Task: estimate the DFT (PBEsol) result for NbRuCo2 in #25.
Answer: lattice constant a 3.685 Å, lattice constant b 3.685 Å, lattice constant c 11.03 Å, density 10.37 g/cm³, mean distance to the nearest neighbour 2.576 Å and shortest distance from Nb to its first shell of neighbours 2.532 Å

Task: estimate the DFT-LDA result for ilmenite zinc metastannate.
Answer: volume 11 Å³ per atom